Calculated properties

Ag4B3C in P-6m2 by DFT-PBEsol (remark: doubtful: the cell and its end members may not have kept one structure) → alloy formation enthalpy from the P63/mmc parent compounds AgB and AgC -38.87 meV atom⁻¹
Ti6CN5 in Cmmm by SevenNet-0 (machine-learned potential) → softest optical mode frequency at q = 0 (negative if unstable) 162.7 cm-1
TaWO4 in Cmmm by DFT-PBEsol → lattice constant a 7.005 angstrom, unit-cell parameter b 7.048 angstrom, lattice parameter c 2.760 angstrom
ScAlN2 in R-3m, (10-10) surface, 3.5 Å film by DFT-PBEsol → valence band maximum below the vacuum level 4.42 eV